Calculated properties

amorphous InGaZnO4 of low density (5.53 g/cm³), Ga atom (neighbours O at 1.83, 1.85, 1.89 and 1.90 Å; nearest metal Ga at 2.66 Å; 2.74 Å from the defect) at an O vacancy (charge +2; the missing O was bonded to 1 In, 2 Ga and 1 Zn; nearest metals In at 2.4 Å, Ga at 2.5 Å, Zn at 2.5 Å, Ga at 2.7 Å and Ga at 3.3 Å); r2SCAN (remark: such values missed their lab check; a learned potential made the glass); quadrupole coupling C_Q of ⁷¹Ga: -22.5 MHz; field-gradient asymmetry η: 0.51